one-shot HSE06 on r2SCAN+rVV10 orbitals and geometries predicts that a free-standing (0001) film of 6 cation layers cut from wurtzite (P63mc) AlN (2×2 cell, with 3 × (Cl⁻ added on the positive face and H⁺ added on the negative face) per 33 Å² cell) (remark: not checked against measurements; sensitive to the arrangement of H; the k-mesh can miss a band edge) has an ionisation energy EI on the P+ side of 8.63 eV, an ionization potential (IP) of the negative polar face of 4.19 eV, an EA (positive polar face) of 5.25 eV, an E_vac − E_CBM at the negative polar face of 0.81 eV and a calculated E_gap (counting any surface states) of 3.38 eV.